Task: estimate the r2SCAN+rVV10 result for CsCNS (Pnma) (+2.4% shear strain between [010] and [001]) (remark: doubtful).
Answer: harmonic mean of the directional hole effective masses 3.989 m0

Task: estimate the r2SCAN+D4 result for trigonal ordered In0.75Ga0.25Se (P3m1, #156) ((0001)-plane biaxial strain: +1%).
Answer: harmonic mean of the directional hole effective masses 0.173 m0

Q: What does DFT (PBEsol) give for tetragonal PbSrTi2O6 (P4mm, #99) (uniaxial strain ε = +1.5% along [110]) (remark: doubtful)?
A: The harmonic mean of the directional hole effective masses is 1.481 m0.

Q: What does rVV10 give for HfZr3O8 (I-42m) (at 6 GPa) (remark: doubtful)?
A: The harmonic mean of the directional hole effective masses is 1.172 m0.

Q: What does DFT-LDA give for hexagonal BiBr3 (P6322, #182) ((0001)-plane biaxial strain: -1.5%)?
A: The harmonic mean of the directional hole effective masses is 3.306 m0, the ΔE vs. the undeformed cell is 1.882 meV atom⁻¹ and the mean in-plane normal stress in the tension-positive convention is -0.617 GPa.

Q: What does DFT (PBEsol) give for rutile ZnF2 (P42/mnm) (+3% uniaxial strain along [001], other dimensions held) (remark: doubtful)?
A: The harmonic mean of the directional hole effective masses is 1.745 m0.

Task: estimate the DFT-LDA result for tetragonal LaBiAl2O6 (P42/mcm, #132).
Answer: harmonic mean of the directional hole effective masses 1.235 m0

Q: What does BLYP give for rhombohedral KBiO2 (R-3m, #166) (pressure: 2.5 GPa) (remark: doubtful)?
A: The harmonic mean of the directional hole effective masses is 2.258 m0.

Q: What does PBE+D3 give for rock-salt RbBr (Fm-3m, #225)?
A: The harmonic mean of the directional hole effective masses is 1.504 m0.

Task: estimate the r2SCAN+D3(BJ)-ATM result for trigonal Zn8S3Se3Te2 (P3m1, #156).
Answer: harmonic mean of the directional hole effective masses 0.340 m0

Task: estimate the r2SCAN+rVV10 result for tetragonal Be3CoO4 (I-42m, #121).
Answer: harmonic mean of the directional hole effective masses 6.216 m0, Voigt–Reuss–Hill shear modulus 107.2 GPa, Young's modulus E in the Hill approximation 273.8 GPa, C11 309.6 GPa, C12 156.3 GPa and C13 160.4 GPa

Q: What does DFT (PBE) give for Sr4Nb2O9 (P-3m1) (on the lattice of Ba4Nb2O9) (remark: doubtful)?
A: The harmonic mean of the directional hole effective masses is 2.032 m0.

Q: What does DFT (PBEsol) give for monoclinic TaNbO5 (P2/m, #10) ((001)-plane biaxial strain: +1.5%) (remark: doubtful)?
A: The harmonic mean of the directional hole effective masses is 5.284 m0.

Q: What does DFT-LDA give for h-BN (remark: doubtful)?
A: The harmonic mean of the directional hole effective masses is 0.909 m0.

Task: estimate the DFT (PBEsol) result for ferroselite (FeSe2) (remark: doubtful: the gap is so narrow that the bands may be inverted).
Answer: harmonic mean of the directional hole effective masses 0.795 m0

Task: estimate the DFT (PBEsol) result for HfSi4C5 (P3m1).
Answer: harmonic mean of the directional hole effective masses 0.710 m0

Q: What does DFT (PBEsol) give for Cu2AlGaO4 (P-3m1) (remark: doubtful)?
A: The harmonic mean of the directional hole effective masses is 4.064 m0.

Task: estimate the r2SCAN+D4 result for monoclinic Hg11Ga4P4Cl16 (C2/m, #12) (uniaxial strain ε = +2% along [001]).
Answer: harmonic mean of the directional hole effective masses 7.835 m0

Task: estimate the DFT (PBEsol) result for Li2W2O7 (P-1) (-1% biaxial strain in the (001) plane) (remark: doubtful).
Answer: harmonic mean of the directional hole effective masses 4.533 m0

Q: What does PBE+D3(BJ) give for trigonal Al2CS (P3m1, #156) (remark: doubtful)?
A: The harmonic mean of the directional hole effective masses is 0.535 m0.

Q: What does DFT (PBEsol) give for GeSi3 (Cm) (-1% biaxial strain in the (001) plane)?
A: The harmonic mean of the directional hole effective masses is 0.179 m0, the ΔE vs. the undeformed cell is 2.816 meV atom⁻¹ and the mean in-plane normal stress in the tension-positive convention is -2.154 GPa.

Task: estimate the DFT (PBEsol) result for thiogallate-type CdAl2S4 (remark: doubtful).
Answer: harmonic mean of the directional hole effective masses 1.419 m0

Task: estimate the DFT-LDA result for rhombohedral CuHFCl (R3m, #160) ((0001)-plane biaxial strain: +1%) (remark: doubtful).
Answer: harmonic mean of the directional hole effective masses 0.801 m0

Task: estimate the DFT (PBE) result for trigonal Ba3PbMn4O12 (P-3m1, #164) (remark: not the ground state).
Answer: harmonic mean of the directional hole effective masses 2.906 m0 and largest atomic spin magnetic moment 2.692 Bohr magnetons